ZrNbGe (No. 129) by DFT-PBEsol -> V/N 18 Å3/atom